Computed values

intermetallic PdAuZn in I4mm, tetragonal; r²SCAN; unit cell dimension a 2.945 Å; cell length c 10.51 Å; theoretical density 13.43 g/cm³; mean nearest-neighbor separation 2.628 Å; minimum first-shell coordination distance d_min of Pd 2.587 Å; longest Pd–neighbour distance in the first coordination sphere 2.945 Å
AlB₄N₃P₂ in Imm2, orthorhombic; HSE; calculated minimum direct energy gap 1.758 eV
AlB₆N₄P₃ in R3m, rhombohedral, ε_biax = +1.5% in the (0001) plane; GGA-PBEsol (remark: without LO-TO splitting); highest optical phonon frequency at Γ 1129 1/cm
KRbCdSnCl6 in R3; r²SCAN; average electron effective mass 0.43 m₀
Ni₃In₂Te₂ (nickel indium telluride) in R-3m, rhombohedral; SevenNet-0 (machine-learned potential); C44 26.57 GPa; Poisson's ratio (Hill) 0.359; isotropic aggregate VP 3.071 km s⁻¹; polycrystalline shear wave velocity 1.440 km s⁻¹; θD from the mean sound velocity 179.2 K
MgPtPdSn in Pmmm; mBEEF; mean atomic volume 16.4 Å³/atom
ordered YW₀.₅Mo₀.₅ in P4mm, tetragonal; DFT-LDA; calculated energy gap 0.00 eV
monoclinic Cu₂SiS₃, (001)-plane biaxial strain: +3%, cell clamped out of plane; r²SCAN; ε(0) 10.2
intermetallic LiMgIrSn in F-43m, cubic; HISS; C44 87.52 GPa; Poisson's ratio (Hill) 0.301; isotropic aggregate VP 4.618 km s⁻¹; polycrystalline shear wave velocity 2.466 km s⁻¹; θD from the mean sound velocity 325.9 K
BeHgZn₂Te₄ (beryllium mercury zinc telluride) in P-4m2, tetragonal; SevenNet-l3i5 (machine-learned potential) (remark: without LO-TO splitting); highest optical phonon frequency at Γ 401 1/cm
Rh2ZnGa in P4/mmm; r²SCAN; theoretical density 10.60 g/cm³; mean nearest-neighbor separation 2.580 Å; unit cell dimension a 2.988 Å; cell length c 5.984 Å; Ga-site bond length averaged over the 8 nearest neighbours 2.571 Å
ordered In₀.₅Al₀.₅N in R-3m, rhombohedral, under 2.5 GPa pressure; DD-PBE0; calculated energy gap 3.05 eV; vs expt.: In0.5Al0.5N (alloy, wurtzite, P63mc): optical gap = 2.56 eV (film, sputtered on sapphire, degenerate n-type 10^20-10^21 cm-3, Burstein-Moss shifted)
Co₃Ge (cobalt germanide) in I4/mmm, tetragonal; GGA-PBEsol (remark: without LO-TO splitting); highest optical phonon frequency at Γ 295 1/cm
BaSn₂N₂ (barium tin nitride) in R-3m, rhombohedral; vdW-DF2 (remark: doubtful: it relaxed to a cell whose proportions differ from the given one's by over 8%); wavenumber of the lowest-lying optical phonon at the Brillouin zone centre (negative if imaginary) 50.09 1/cm
MgZn₆S₆Se in R3m, rhombohedral; GGA-PBEsol; bulk modulus 73 GPa
In2Al2P3As in R3m, +1% uniaxial strain along [0001]; GGA-PBEsol; wavenumber of the lowest-lying optical phonon at the Brillouin zone centre (negative if imaginary) 41.42 1/cm
Ca₂LiPSe in P4/mmm, tetragonal, ε_biax = -3% in the (001) plane; GGA-PBEsol; wavenumber of the lowest-lying optical phonon at the Brillouin zone centre (negative if imaginary) -77.07 1/cm
intermetallic BaPtPb₃ in I4mm, tetragonal; optB88-vdW; C44 7.09 GPa; Poisson's ratio (Hill) 0.399; isotropic aggregate VP 2.434 km s⁻¹; polycrystalline shear wave velocity 1.000 km s⁻¹; θD from the mean sound velocity 105.8 K
ordered Ba₀.₈Sr₀.₂Te in R-3m, rhombohedral; GGA-PBEsol; average electron effective mass 0.35 m₀
Cd3Zn4Se7 in R3m, -2% biaxial strain in the (0001) plane; HSE; lattice strain perpendicular to the (0001) planes 1.406 %
AgLiCdO₂ (silver lithium cadmium oxide) in C2/m, monoclinic; GGA-PBEsol (remark: without LO-TO splitting); highest optical phonon frequency at Γ 573 1/cm
hexagonal diamond Si, -1% uniaxial strain parallel to [0001]; GGA-PBEsol; strain-induced change in total energy 1.285 meV/atom; axial stress under uniaxial loading (tensile positive) -2.018 GPa
intermetallic Ba₄CuZn in P4/mmm, tetragonal; GGA-PBEsol; mean atomic volume 38.5 Å³/atom
intermetallic TaW₅ in Cmmm, orthorhombic, -3.6% strain along [001], no Poisson relaxation; HSE; wavenumber of the lowest-lying optical phonon at the Brillouin zone centre (negative if imaginary) 158.1 1/cm